Crystal & Space group & Functional & Heat of formation [eV/atom] \\
\hline
CsAlO$_{2}$ & I4$_{1}$/amd & HSE06 & -2.63 \\